Na2OH6F6 (space group P21/c) by HSE06+D3 -> energy of formation -1.9 eV per atom